[DFT (r2SCAN)] oxygen interstitial (O_i) in amorphous In-Ga oxide with In:Ga = 2:1, charge 0, as a peroxide ion, with O bonded to Ga at 1.88 Å, In at 2.39 Å, and O bonded to Ga at 1.90 Å, In at 2.23 Å (remark: a learned potential made the glass): O–O bond length = 1.488 Å, ω_max of the defect (harmonic, host fixed) = 884 cm-1, ⟨q_Bader⟩ of those O atoms = -0.72 e
[DFT (r2SCAN)] molecule of O2 occupying an interstice of the amorphous InGaZnO4 network, charge -1, as a superoxide ion, with O bonded to In at 2.26 Å, and O bonded to Ga at 2.12 Å, In at 2.52 Å (remark: a learned potential made the glass): O–O bond length = 1.319 Å, ω_max of the defect (harmonic, host fixed) = 1159 cm-1, ⟨q_Bader⟩ of those O atoms = -0.40 e